Simulation summary

Within r²SCAN, AuRb (space group No. 194) is found to have an E_form of -0.3 eV per atom.
SnYSr2N3 (space group No. 11) was studied in r²SCAN, where its E_form equals -1.0 eV per atom.
Lu2Mn3Si (space group R-3m) was studied in r²SCAN, where its E_form equals -0.3 eV per atom.
Cu2TiO4 (space group P-1) was studied in r²SCAN, where its E_form equals -1.8 eV per atom.
Within r²SCAN, InO (space group I4/mmm) is found to have an E_form of -1.5 eV per atom.
Within r²SCAN, Ga2YLaO6 (space group No. 123) is found to have an E_form of -2.8 eV per atom.
CuPtFeCr (space group No. 2) was studied in r²SCAN, where its E_form equals -0.1 eV per atom.
Within r²SCAN, Ga2Ge3N4 (space group No. 4) is found to have an E_form of -0.3 eV per atom.
HfCu2O3 (space group No. 14) was studied in r²SCAN, where its E_form equals -2.1 eV per atom.
Within r²SCAN, Tc4Li2O9 (space group No. 15) is found to have an E_form of -1.7 eV per atom.
Ta2ON2 (space group No. 10) was studied in r²SCAN, where its E_form equals -1.8 eV per atom.
Within r²SCAN, MnCrK2H7 (space group No. 29) is found to have an E_form of -0.2 eV per atom.
Cu3AlO6 (space group Ia-3) was studied in r²SCAN, where its E_form equals -1.2 eV per atom.
Within r²SCAN, CdMgSi (space group No. 1) is found to have an E_form of 0.0 eV per atom.
Within r²SCAN, NiW2Ti (space group No. 47) is found to have an E_form of 0.0 eV per atom.
Within r2SCAN+U+rVV10, NbNiF8 (space group No. 2) is found to have an E_form of -2.7 eV per atom.
Fe8MgCu3O16 (space group No. 115) was studied in r2SCAN+U, where its E_form equals -1.5 eV per atom.
PtSrAs2O5 (space group No. 62) was studied in r²SCAN, where its E_form equals -1.7 eV per atom.
Within r²SCAN, GaFe2La2Ge2Si (space group No. 1) is found to have an E_form of -0.6 eV per atom.
Within r²SCAN, Zn5La4P (space group No. 59) is found to have an E_form of -0.6 eV per atom.
Measurements on ZrO2 (phase not stated) find a formation enthalpy of -1090 kJ/mol (298 K). ZrO2 (space group No. 61) was studied in r²SCAN, where its E_form equals -3.7 eV per atom.
Within r²SCAN, orthorhombic CaVO3 (space group Pnma) is found to have an E_form of -3.0 eV per atom.
Within r2SCAN+rVV10, Pd2HfTaSe6 (space group Cm) is found to have an E_form of -0.9 eV per atom.
Sb2SiS5 (space group No. 2) was studied in r2SCAN+rVV10, where its E_form equals -0.4 eV per atom.